formula & symmetry & functional & E_above_hull [meV per atom] & E$_{coh}$ per atom [eV per atom] & mass per unit volume [g/cm^3] \\
\hline
KGaZrCl$_6$ & P4$_2$nm & r2SCAN+rVV10 & 79 & 3.87 & 2.45 \\